DFT results

| Compound | Space group | Case | Functional | Result |
|---|---|---|---|---|
| BaLaCuSe3 | Pnma | - | r²SCAN+rVV10 | average volume per atom 27.6 Å^3/atom |
| ZnTe | - | carriers: both | PBEsol, with HSE06's band energies | mobility of electrons along the most favourable axis, calculated with full matrix elements 1200 cm²/(V s); product of the electron mobility and the 3/2 power of the relative DOS effective mass 48 cm²/(V s); momentum relaxation time τ_m of electrons 86 fs; n-type Seebeck coefficient magnitude predicted by that model for 10¹⁸ carriers/cm³ 200 μV K⁻¹; relative contribution of acoustic phonons to the resistivity for conduction electrons, to the nearest 5 per cent 5 %; n-type density-of-states effective mass from HSE06 bands 0.11 m₀ |
| BiSbTe2 | P3m1 | - | r2SCAN meta-GGA | light transmittance τ_v of a layer of thickness 10 nm under daylight illumination 8 %; −ε_1/ε_2 at 633 nm 0.00; R at 633 nm 66 %; ΔR between polarizations at 633 nm 4 points |
| Co7Pt3 | C2/m | - | r2SCAN meta-GGA | magnetization M 1.50 μB per atom |
| Gd2Ni2Cl | P-6m2 | - | r²SCAN+rVV10 | heat of formation -0.94 eV/atom |
| ScHfN2 | R-3m | - | phonons alone in PBEsol, at 300 K, with spin-orbit coupling | electron-phonon resistivity at 300 K (SOC included) 10.13 μΩ cm; electron λ_mfp (300 K, with SOC) 10.5 nm |
| Sr5Nb4O15 | P-3m1 | - | HSE06 hybrid DFT | heat of formation -3.01 eV/atom |
| ZrSnSe4 | P-3m1 | temperature: 300 | r²SCAN+rVV10 | c-axis lattice thermal conductivity at 300 K from the Boltzmann transport equation with r2SCAN 1.29 W/m-K; Δκ_L/κ_L from natural to isotopically pure composition (r2SCAN+vdW, 300 K) 1.93 % |